Crystal & Symmetry & System & Functional & Energy of formation [eV/atom] \\
\hline
orthorhombic Ni$_{2}$GaSi$_{3}$H & #39 & spin polarisation off & r2SCAN meta-GGA & -0.13 \\
Cs2Sr2Ta3O10 & I4/mmm & - & r²SCAN+rVV10 & -3.09 \\
orthorhombic Ga$_{4}$As$_{2}$O$_{9}$ & #55 & - & HSE06 hybrid DFT & -1.69 \\
hexagonal sodium calcium gadolinium fluoride (NaCa$_{6}$GdF$_{16}$) & #187 & - & r2SCAN meta-GGA & -3.98 \\
tetragonal praseodymium bismuth oxide (Pr$_{4}$Bi$_{2}$O) & #139 & - & r²SCAN+rVV10 & -1.52 \\
Al2BiSb & Pmc21 & - & r2SCAN meta-GGA & -0.13 \\
orthorhombic ordered In$_{2}$Se$_{0.5}$S$_{2.5}$ & #59 & - & r²SCAN+rVV10 & -0.69 \\
Hf4In3C2 & P-6m2 & - & r2SCAN meta-GGA & -0.71 \\